First-principles data

compound & space group & system & method & remark & result \\
\hline
trigonal ScCsGeBr₆ & P312 & - & HISS+SOC & - & computed band gap 4.29 eV \\
cubic TiZrZn₂ intermetallic & Fm3̄m & - & HSE & - & bulk modulus 115 GPa \\
tetragonal Na₂MgSnSe₄ (sodium magnesium tin selenide) & I4̄ & pressure: 1 GPa & DD-r2SCANH & - & computed band gap 3.54 eV \\
tetragonal Al₂GaP₂Sb & I4̄m2 & - & SCAN & - & volume 23.1 Å³ per atom \\
trigonal TiWSi₃C₅ & P3m1 & -1.6% [112̄0] uniaxial strain & r²SCAN & doubtful: the cells may differ in a second way, such as a distortion that only some of them made, so their differences needn't come from the stated change & mean distance to the nearest neighbour 1.910 Å; shortest distance from Ti to its first shell of neighbours 1.971 Å; longest distance from Ti to its first shell of neighbours 2.121 Å; mean transverse strain 0.423 % \\
CsKAuP & P21/m & at 2 GPa & r²SCAN & doubtful & mean electronic relative permittivity 6.544; long-wavelength refractive index (mean over directions) 2.558 \\
HfNb2VN4 & P3m1 & - & GGA-PBEsol & - & lowest optical phonon at the zone centre (negative if imaginary) 94.20 cm⁻¹; resistivity from phonons at 300 K (in the basal plane) 20.21 μΩ cm; resistivity from phonons at 300 K (along c) 176.1 μΩ cm; electron-phonon coupling constant λ 0.203; electrons' mean free path at 300 K 9.741 nm \\
hexagonal LaPdGa intermetallic & P6̄m2 & - & MACE-MPA-0 (machine-learned potential) & - & formation energy -0.84 eV per atom \\